Calculated properties

[MS2] SrYAlTiO6 (Pc): net magnetic moment = 0.00 μB per atom
[r2SCAN meta-GGA] Rb4Cu3MgF12 (Im-3): net magnetic moment = 0.15 μB per atom
[r2SCAN meta-GGA] Cs6Ni3As2P4 (Cmcm): net magnetic moment = 0.00 μB per atom
[r2SCAN meta-GGA] NaAgAs2 (sodium silver arsenide) (Pna21): net magnetic moment = 0.00 μB per atom
[r2SCAN meta-GGA] Rb3ReO5 (rubidium rhenium oxide) (P21/c): net magnetic moment = 0.00 μB per atom
[r2SCAN meta-GGA] CsHgGaSe3 (C2/c): net magnetic moment = 0.00 μB per atom
[r2SCAN meta-GGA] CaScAsF2 (P3m1): net magnetic moment = 0.00 μB per atom
[r2SCAN meta-GGA] GaGe4As (P3m1): net magnetic moment = 0.00 μB per atom
[r²SCAN+rVV10] Al3AsSe2S (Cm): net magnetic moment = 0.00 μB per atom
[r²SCAN+U+rVV10] NbVO5 (niobium vanadium oxide) (P21/c): net magnetic moment = 0.00 μB per atom
[r2SCAN meta-GGA] ScBO3 (R32): net magnetic moment = 0.00 μB per atom
[r²SCAN+rVV10] SrThAsP (I41md): net magnetic moment = 0.00 μB per atom
[r²SCAN+rVV10] BaPo (P63/mmc): net magnetic moment = 0.00 μB per atom
[r2SCAN meta-GGA] Zn4Si8O17(BO3)2 (C2): net magnetic moment = 0.00 μB per atom
[HSE06 hybrid DFT] Cu3HgZn2GaGeTe8 (P-4): net magnetic moment = 0.00 μB per atom
[DFT (PBEsol)] In2S (indium sulfide) (P-3m1): net magnetic moment = 0.00 μB per atom
[r2SCAN meta-GGA] alpha-AlF3 (R-3c): net magnetic moment = 0.00 μB per atom
[DFT (PBEsol)] MnIrSi3 (manganese iridium silicide) (Pbcn): net magnetic moment = 0.00 μB per atom
[HSE06 hybrid DFT] Zn2SiS2 (Imm2): net magnetic moment = 0.00 μB per atom
[r2SCAN meta-GGA] Cd2GaF7 (P21/c): net magnetic moment = 0.00 μB per atom
[r2SCAN meta-GGA] TlNbO3 (Fd-3m): net magnetic moment = 0.00 μB per atom
[HSE06 hybrid DFT] Th4TiGe4MoN14 (P-4): net magnetic moment = 0.00 μB per atom
[r²SCAN+rVV10] BaAg2SnTe4 (barium silver tin telluride) (I-42m): net magnetic moment = 0.00 μB per atom
[r2SCAN meta-GGA] NiAl8Ge (P4/mmm): net magnetic moment = 0.00 μB per atom